{"compound": "amorphous Ca–Ti–La (64 at.% Ca, 26 at.% Ti and 10 at.% La)", "method": "r²SCAN", "remark": "a learned potential made the glass; the alloy has partly unmixed; not converged", "Seebeck coefficient at room temperature [uV/K]": 0.9}
{"compound": "amorphous PdSi (atomic ratio Pd:Si = 80:20)", "method": "r²SCAN", "remark": "a learned potential made the glass; not converged", "Seebeck coefficient at room temperature [uV/K]": 1.1}
{"compound": "amorphous Ta60Si20N20", "method": "r²SCAN", "remark": "a learned potential made the glass; some cells are partly ordered; not converged", "Seebeck coefficient at room temperature [uV/K]": -0.3}
{"compound": "amorphous W50Zr50", "method": "r²SCAN", "remark": "a learned potential made the glass; not converged", "Seebeck coefficient at room temperature [uV/K]": 1.9}
{"compound": "amorphous Cu–Zr (58 at.% Cu and 42 at.% Zr)", "method": "r²SCAN", "remark": "a learned potential made the glass; not converged", "Seebeck coefficient at room temperature [uV/K]": 3.9}
{"compound": "amorphous W–Ni–B–P (35 at.% W, 25 at.% Ni, 15 at.% B and 25 at.% P)", "method": "r²SCAN", "remark": "a learned potential made the glass; not converged", "Seebeck coefficient at room temperature [uV/K]": 0.2}
{"compound": "amorphous Ca40Zr40Cu20", "method": "r²SCAN", "remark": "a learned potential made the glass; the alloy has partly unmixed; not converged", "Seebeck coefficient at room temperature [uV/K]": 1.4}
{"compound": "amorphous Cu90Hf10", "method": "r²SCAN", "remark": "a learned potential made the glass; some cells are partly ordered; not converged", "Seebeck coefficient at room temperature [uV/K]": 1.1}
{"compound": "amorphous Mo58N33Ti9", "method": "r²SCAN", "remark": "a learned potential made the glass; some cells are partly ordered; not converged", "Seebeck coefficient at room temperature [uV/K]": -2.3}
{"compound": "amorphous Zr–Cu (67 at.% Zr and 33 at.% Cu)", "method": "r²SCAN", "remark": "a learned potential made the glass; not converged", "Seebeck coefficient at room temperature [uV/K]": 1.2}
{"compound": "amorphous W–Zr–Al–Cu (53 at.% W, 28 at.% Zr, 14 at.% Al and 5 at.% Cu)", "method": "r²SCAN", "remark": "a learned potential made the glass; not converged", "Seebeck coefficient at room temperature [uV/K]": 1.8}
{"compound": "amorphous Ni–Ir–P (64 at.% Ni, 18 at.% Ir and 18 at.% P)", "method": "r²SCAN", "remark": "a learned potential made the glass; not converged", "Seebeck coefficient at room temperature [uV/K]": 1.5}